Calculations on TiGeO4 [No. 82] (+1.5% biaxial strain in the (001) plane, other dimensions held) with r2SCAN (remark: doubtful) yield a m_h* (harmonic average over directions) of 3.211 m0.
With TASK, we obtain for C12H6N2O2S2 [P21/c] (at 4 GPa) (remark: doubtful) a m_h* (harmonic average over directions) of 3.000 m0.
Calculations on Cs2LuScS4 [No. 166] with vdW-DF-cx yield a m_h* (harmonic average over directions) of 0.540 m0.
With PBEsol, we obtain for LuScCu2O2Se2 [No. 99] (-4.5% uniaxial strain along [110]) a m_h* (harmonic average over directions) of 0.456 m0, a median optical transition energy of 4.783 eV, a strain energy E_s of 15.51 meV/atom and an axial stress under uniaxial loading (tensile positive) of -7.593 GPa.
With PBEsol, we obtain for KAu2P [No. 122] (+1.5% biaxial strain in the (001) plane, other dimensions held) a m_h* (harmonic average over directions) of 0.193 m0, a strain energy E_s of 2.080 meV/atom and a direction-averaged in-plane stress σ_ip (positive for tension) of 0.751 GPa.
Calculations on CdAl4Sb4Se [No. 160] (-2.4% uniaxial strain along [11-20]) with r2SCAN yield a m_h* (harmonic average over directions) of 0.225 m0, a strain energy E_s of 4.322 meV/atom and an axial stress under uniaxial loading (tensile positive) of -1.956 GPa.
With r²SCAN+D3(BJ), we obtain for Ga2SeS [R3m] a m_h* (harmonic average over directions) of 0.398 m0.
With mBJ, we obtain for Na2NiO2 [No. 71] (-1% biaxial strain in the (100) plane) (remark: doubtful) a m_h* (harmonic average over directions) of 4.375 m0.
With LAK, we obtain for La4SeS3O4 [No. 8] (at 4 GPa) (remark: doubtful) a m_h* (harmonic average over directions) of 0.896 m0.
Calculations on Cs2HgSe2 [No. 12] (on the lattice of Cs2HgPo2) with AM05 (remark: doubtful: a control may not isolate what it is meant to, or may not be quite as described) yield a m_h* (harmonic average over directions) of 1.956 m0.
Calculations on KLaSiSe2S2 [No. 4] with r2SCAN yield a m_h* (harmonic average over directions) of 1.333 m0.
Calculations on Pb2AlNbO6 [No. 225] (-1.2% uniaxial strain along [110]) with PBEsol yield a m_h* (harmonic average over directions) of 0.412 m0, a strain energy E_s of 1.474 meV/atom and an axial stress under uniaxial loading (tensile positive) of -3.125 GPa.
Calculations on LaInS2 [No. 166] (at 1 GPa) with r2SCAN yield a m_h* (harmonic average over directions) of 0.377 m0.
With TASK, we obtain for CdAlNO [No. 26] a m_h* (harmonic average over directions) of 1.090 m0.
Calculations on LiAlSiGeO6 [P2] (+0.5% biaxial strain in the (010) plane) with r2SCAN yield a m_h* (harmonic average over directions) of 2.475 m0, a strain energy E_s of 0.196 meV/atom and a direction-averaged in-plane stress σ_ip (positive for tension) of 0.586 GPa.
Calculations on CS2 [No. 60] (at 6 GPa) with HISS yield a m_h* (harmonic average over directions) of 0.585 m0.
Calculations on C5H8O3S2 [No. 14] (at 1 GPa) with r²SCAN+D3(BJ) yield a m_h* (harmonic average over directions) of 3.340 m0.
With rev-vdW-DF2, we obtain for IBr3 [No. 2] (at 4 GPa) a m_h* (harmonic average over directions) of 1.407 m0.
Calculations on a sheet of CdCl2 with GLLB-SC (remark: doubtful) yield a m_h* (harmonic average over directions) of 1.307 m0.
Calculations on SnO [No. 31] (+2.25% shear strain between [100] and [001]) with HSE06+D3(BJ) (remark: doubtful) yield a m_h* (harmonic average over directions) of 0.662 m0.
Calculations on MnSbS2Br [C2/m] (-1% biaxial strain in the (001) plane) with PBEsol (remark: doubtful: the gap is so narrow that the bands may be inverted) yield a m_h* (harmonic average over directions) of 0.699 m0.
Calculations on As2S3 [No. 11] (on the lattice of Sb2S3) with rev-vdW-DF2 yield a m_h* (harmonic average over directions) of 0.419 m0 and a median optical transition energy of 1.888 eV.
Calculations on Ba2CaSeO6 [No. 225] with PBEsol (remark: doubtful) yield a m_h* (harmonic average over directions) of 1.620 m0.
With r2SCAN, we obtain for MgBe3S3Se [Pmm2] a m_h* (harmonic average over directions) of 0.631 m0, a polycrystalline shear modulus in the Voigt-Reuss-Hill approximation of 45.07 GPa, a Young's modulus (Voigt–Reuss–Hill average) of 114.4 GPa, a polycrystalline Poisson's ratio ν (Hill average) of 0.269 and a speed of sound (longitudinal, polycrystalline) of 7.180 km/s.